First-principles data

Q: What does r2SCAN+rVV10 give for PuHCl₃ (P-1, No. 2)?
A: The volume is 23.2 Å³/atom.

Q: What does r²SCAN give for Mg2Co3P (R-3m)?
A: The volume is 12.6 Å³/atom.

Q: What does r2SCAN+rVV10 give for Y₅Sb₄Te (I4/m, No. 87)?
A: The volume is 29.4 Å³/atom.

Q: What does r²SCAN give for Ba₃PdIn₃ (C2/m, No. 12)?
A: The volume is 35.4 Å³/atom.